amorphous W50Mo31Si19 by r2SCAN (remark: a learned potential made the glass) -> ρ 13.575 g/cm³, average atomic coordination 12.645, average bond distance 2.834 angstrom, formation energy 0.172 eV/atom